Task: estimate the optB88-vdW//r2SCAN+rVV10 result for the reaction MoH(C5H5)2* + H2 → MoH2(C5H5)* + CpH on product state of O-H* + MoCp2H2 → O-MoH(C5H5)2* + H2 on a-HfO2 at 6.7 OH nm⁻² (simulation cell cross-section 1.19 nm²) (remark: not checked against measurements; one patch of a glass that a learned potential made; the reference surface relaxed to a lower form).
Answer: ΔE_rxn (separated reactants → adsorbed products) 0.41 eV, overall energy change of reaction from isolated reactants to isolated products 1.44 eV, reaction energy from the separated reactants to the separated products, with the surface annealed 0.94 eV and E_des of the gaseous product 1.03 eV